formula	theory	result
CHCHCCHC on Al-terminated NiAl(100)	rev-vdW-DF2	shortest C–Al bond length between adsorbate and surface 1.95 Å; longest carbon-carbon bond length in the adsorbate 1.44 Å; longest C-H bond length in the adsorbate 1.11 Å
CH3C(O)CHCCH2 on η2-CuAl(001), Al/Cu termination, axes chosen so that b < c < a	rev-vdW-DF2	shortest C–Al bond length between adsorbate and surface 2.01 Å; shortest O–Al bond length between adsorbate and surface 1.81 Å; longest carbon-carbon bond length in the adsorbate 1.50 Å; length of the C–O bond in the adsorbed state 1.31 Å